Computed values

## TiNbCuRuAl4 (space group P-4m2), +3% uniaxial strain along [100], other dimensions held
GGA-PBE results
average nearest-neighbor distance ⟨dNN⟩: 2.748 Å
minimum distance from Nb to its nearest neighbors: 2.743 Å
longest Nb–neighbour distance in the first coordination sphere: 2.917 Å